DFT results

Formula	System	Functional	Remark	Reverse barrier height, E_b,rev, from products at infinite separation on the surface [eV]
the reaction H2* + F* → HF* + H* on Ru(0001) precovered with 11.8 F per nm²	1.02 nm² cell	rev-vdW-DF2	this method missed its lab check on clean surfaces' barriers; an adsorbed state may be short-lived	1.84
dissociation of adsorbed H2O into adsorbed OH and H on O-precovered Ir(211) (9.1 O atoms per nm²)	slab cell with a surface area of 1.09 nm²	RPBE//rev-vdW-DF2	the layer rearranges into a lower form than its reference; the layer rearranges into a higher form than its reference, and a lower one may exist; the layer has a lower arrangement that the search missed; the search may have missed a lower arrangement of the layer	0.67